DFT results

first intermediate of Si-Ge bond rupture in Si(OH)3-GeH3 (cluster representation of SiGe) by HF and H3O⁺ in water, 3 further explicit waters, etchant at 1 mol/L, its parts already together, associative path; at this point: adduct / ωB97M-V/SMD//B3LYP-D4 / Wiberg bond index (WBI) for the Si-Ge bond to the departing group 0.86 / partial charge on the central Si from IAO population analysis 1.59 e / partial charge on the leaving germanium from intrinsic atomic orbital analysis 0.11 e / Wiberg bond index of the newly formed Si–F bond 0.48
first intermediate in the aqueous cleavage of the Si-Ge bond of Si(OH)2-Ge on an edge of a ten-atom cage cut from silicon and capped with H, as on a (100) face, with Si elsewhere (a cluster model of SiGe) by F⁻, 3 further explicit waters, etchant at 1 mol/L, associative path; at this point: adduct / ωB97M-V/SMD//B3LYP-D4 / Wiberg bond index (WBI) for the Si-Ge bond to the departing group 0.38 / partial charge on the central Si from IAO population analysis 1.47 e / partial charge on the leaving germanium from intrinsic atomic orbital analysis -0.39 e / Wiberg bond index of the newly formed Si–F bond 0.51
TS1 for aqueous H2O2 oxidation of the Si-Ge bond in the SiGe cluster Si(GeH3)(OH)2-GeH3, 2 further explicit waters, etchant at 1 mol/L, multistep oxidation; at this point: Si-O forms and 2 H transfers / ωB97M-V/SMD//B3LYP-D4 / Wiberg bond index (WBI) for the Si-Ge bond to the departing group 0.89 / partial charge on the central Si from IAO population analysis 1.16 e / partial charge on the leaving germanium from intrinsic atomic orbital analysis 0.15 e / Wiberg index of the developing Si···O bond 0.41
intermediate in the aqueous oxidation of the Si-Ge bond of Si(GeH3)(OH)2-GeH3 (a cluster model of SiGe) by HO2⁻, 1 further explicit water, etchant at 1 mol/L, multistep oxidation; at this point: adduct / ωB97M-V/SMD//B3LYP-D4 / Wiberg bond index (WBI) for the Si-Ge bond to the departing group 0.79 / partial charge on the central Si from IAO population analysis 1.30 e / partial charge on the leaving germanium from intrinsic atomic orbital analysis 0.09 e
second intermediate in the aqueous oxidation of the Si-Ge bond of Si(OH)2-Ge on an edge of a ten-atom cage cut from silicon and capped with H, as on a (100) face, with Si elsewhere (a cluster model of SiGe) by H2O2, 3 further explicit waters, etchant at 1 mol/L, multistep oxidation; at this point: adduct / ωB97M-V/SMD//B3LYP-D4 / Wiberg bond index (WBI) for the Si-Ge bond to the departing group 0.87 / partial charge on the central Si from IAO population analysis 1.13 e / partial charge on the leaving germanium from intrinsic atomic orbital analysis -0.14 e
the first transition state in the aqueous cleavage of the Si-Ge bond of SiH2-Ge on an edge of a ten-atom cage cut from silicon and capped with H, as on a (100) face, with Si elsewhere (a cluster model of SiGe) by water, 3 further explicit waters, in pure water, direct path with no adduct; at this point: Si-O forms, Si-Ge breaks and 2 H transfers / ωB97M-V/SMD//B3LYP-D4 / Wiberg bond index (WBI) for the Si-Ge bond to the departing group 0.32 / partial charge on the central Si from IAO population analysis 0.75 e / partial charge on the leaving germanium from intrinsic atomic orbital analysis -0.40 e / Wiberg index of the developing Si···O bond 0.57
first saddle point along the reaction coordinate for Si–Ge cleavage by OH⁻ in water (SiGe modeled as a Si(GeH3)(OH)2-GeH3 cluster), 2 further explicit waters, etchant at 1 mol/L, associative path; at this point: Si-O forms / ωB97M-V/SMD//B3LYP-D4 / Wiberg bond index (WBI) for the Si-Ge bond to the departing group 0.91 / partial charge on the central Si from IAO population analysis 1.16 e / partial charge on the leaving germanium from intrinsic atomic orbital analysis 0.17 e / Wiberg index of the developing Si···O bond 0.14